Calculated properties

compound, symmetry, functional, remark, enthalpy of mixing ΔH_mix from the P4/mmm end members Ni6GaSi and Ni6AlSi [meV/atom]
Ni12AlGaSi2, I4/mmm, PW91, doubtful: it includes the strain energy of another functional's geometry, 1.057